DFT results

Task: estimate the r²SCAN-L result for a two-dimensional crystal of InGa2Te3.
Answer: E_vac − E_VBM 5.1 eV

Task: estimate the HSEsol result for the (10-10) face of Ag5Al (P-62m) (film thickness 12.8 Å).
Answer: calculated band gap 0.0 eV

Task: estimate the MACE-MPA-0 (machine-learned potential) result for Hf4AgPd3Cu4 (I4mm).
Answer: arithmetic mean of the Voigt and Reuss shear moduli 55.00 GPa, modulus of elasticity (Hill average) 145.6 GPa, maximum zone-centre vibrational frequency of the computational cell 161.9 1/cm, E_mix (ref. HfPdCu and HfAgCu, both P4/mmm) -6.320 meV per atom, VRH Poisson's ratio 0.324 and longitudinal sound velocity v_l (polycrystalline) 4.248 km s⁻¹

Q: What does HSE06+D3 give for a two-dimensional crystal of tin disulfide (R-3m) (1 monolayer)?
A: The EA is 4.9 eV.
Measurements on SnS2 (P-3m1) find an electron affinity of 4.24 eV.

Q: What does HSE06 give for ZrTiTa2Si8 (C2)?
A: The DOS within ~0.4 eV of E_F is 0.338 states/eV per atom.

Task: estimate the r²SCAN+D3(BJ)-ATM result for the (11-20) face of Sn3P4 (R-3m) (film thickness 10.2 Å).
Answer: WF 4.6 eV

Task: estimate the r2SCAN result for As substituting for S (site 1 of 3) in La3CrAlS7 (P63) (1 in 14).
Answer: substitutional energy 2.3 eV

Task: estimate the MS-PBEl result for indium-site beryllium in indium vanadate-V (1 out of 4).
Answer: total magnetization of the cell 1 μ_B and largest single-site spin moment (m_max) 0.649 μ_B

Task: estimate the PBEsol result for a neutral palladium interstitial in PtPdSn4 (P4/mmm) (24-atom host supercell, chemical potentials taken from the elemental phases).
Answer: energy of formation 0.4 eV

Task: estimate the vdW-DF-C09 result for a (100) film of VZnGa2 (about 9 Å thick, with Ti for the outermost V).
Answer: WF 4.1 eV

Q: What does HSE12s give for the (100) surface of TaCo3 (I4/mmm) (3.6 Å film)?
A: The calculated band gap is 0.0 eV.

Q: What does PBEsol give for neutral boron on the carbon site in NpB2C (R-3m) (24-atom host supercell, chemical potentials taken from the elemental phases)?
A: The energy of formation is 0.8 eV.

Task: estimate the LDA result for a sheet of Mo3S2SeTe3 (Cm) (1 layer) (remark: doubtful: it includes the strain energy of another functional's geometry).
Answer: formation energy per atom -0.5 eV per atom

Q: What does HSE06 give for sulfur-site bismuth in chalcopyrite silver aluminum sulfide (1 out of 16) (remark: doubtful)?
A: The calculated largest spacing between adjacent energy levels near the Fermi level is 0.918 eV.
In experiments on undoped AgAlS2 (chalcopyrite, I-42d), the band gap is 3.13 eV.

Task: estimate the r2SCAN result for gold-site silver in Sr2AuGe3 (Fmmm) (1 out of 4).
Answer: substitutional energy 0.7 eV

Q: What does r²SCAN+SOC give for a neutral nitrogen interstitial in Ta5Cu4Ge4 (P-1) (26-atom host supercell, chemical potentials taken from the elemental phases) (remark: doubtful: it includes the strain energy of another functional's geometry)?
A: The energy of formation is -0.4 eV.